Simulation summary

amorphous InGaZnO4 quenched at 270 K/ps, Zn atom (bonded to 4 O; 3.77 Å from the defect) at an O vacancy (charge 0; the missing O was bonded to 2 In and 1 Ga; nearest metals Ga at 1.1 Å, In at 2.0 Å, In at 3.0 Å, Zn at 3.2 Å and In at 3.6 Å) / LAK on r²SCAN geometries (remark: such values missed their lab check; a learned potential made the glass; includes a lasting rearrangement of the glass) / ⁶⁷Zn quadrupole coupling constant (C_Q) -30.9 MHz